Calculated properties

[r2SCAN] ZrSiO4 (zirconium silicate) (No. 141), lanthanum atom occupying a silicon lattice site: Bader charge of the La atom in charge state +3 = 2.09 e, Bader charge of the La atom in charge state +1 = 2.09 e, Bader charge of the La atom in charge state -1 = 2.06 e